Calculations on a vacant oxygen site near the boundary between amorphous Al₂O₃ and the (-201) face of β-phase Ga₂O₃ (1.1 Å into the β-Ga2O3 from interface 1) with HISS (remark: one site in one model; a metastable level in HSE06; the same calculation in HSE06 missed its lab check) yield a transition level above valence band of β-Ga2O3 (+2/+1) of 3.54 eV and a transition level above valence band of β-Ga2O3 (+1/0) of 2.71 eV.